Computed values

1. Cr2Ga2SeS5 (Cm), spins ferromagnetic: r2SCAN+rVV10 unit-cell parameter a 18.41 Å, b-axis lattice constant 3.623 Å, c-axis length 5.935 Å, density 4.051 g/cm^3, average distance from each atom to its closest neighbor 2.312 Å, β angle of the conventional unit cell 91.69 deg